At the DFT (r2SCAN) level, Mn at a Σ = 11 (332)[1-10] symmetric tilt GB in body-centred cubic Mo (solute on the Mo site 0.7 Å away from the interface plane, boundary area of 0.93 nm² per solute atom) (remark: this method missed its lab check) shows a segregation energy relative to a substitutional site in bulk Mo (negative = favorable segregation) of -0.51 eV.